DFT results

hybrid DFT (HSE06) run on diamond cubic elemental silicon (No. 227), substitutional Rh atom finished: distance from the Rh atom to its nearest neighbour, Si (charge +1) = 2.35 Å, displacement of the Rh atom from the lattice site (charge +1) = 0.06 Å, distance from the Rh atom to its nearest neighbour, Si (charge 0) = 2.31 Å, displacement of the Rh atom from the lattice site (charge 0) = 0.11 Å, distance from the Rh atom to its nearest neighbour, Si (charge -1) = 2.26 Å, displacement of the Rh atom from the lattice site (charge -1) = 0.31 Å